Computed values

Compound, Symmetry, Case, Theory, Result, observed
Sc3IrO, Cmcm, -, DFT (r2SCAN), unit-cell edge length a 3.301 Å; unit-cell edge length b 11.52 Å; lattice parameter c 8.480 Å, -
fluorite-type PtSn2, Fm-3m, -, DFT (r2SCAN), unit-cell edge length a 6.481 Å, a = 6.425 Å (fluorite type)
K2Cr2O7, C2/c, "W substituting for Cr, 1 in 8", hybrid DFT (HSE06), "unit-cell edge length a 13.35 Å; unit-cell edge length b 7.548 Å; lattice parameter c 7.529 Å; ⟨d_NN⟩ (dopant site, 4-fold coordination) 1.777 Å; relative change in volume per atom 1.549 %", -
Pt2Cu13, P-1, -, DFT (r2SCAN), unit-cell edge length a 5.739 Å; unit-cell edge length b 5.779 Å; lattice parameter c 6.312 Å; density ρ 11.18 g/cm³; mean nearest-neighbour distance 2.519 Å; minimum interatomic distance 2.504 Å, -